Computed values

Calculations on Ta2RhPd [P4/mmm] with r2SCAN meta-GGA yield a ρ$_{ab}$ (phonon-limited, 300 K) of 20.69 uOhm cm, a ρ$_{c}$ (phonon-limited, 300 K) of 20.30 uOhm cm, an electron-phonon coupling constant λ of 0.699 and a mean free path l$_{e}$ of conduction electrons at 300 K of 4.301 nm.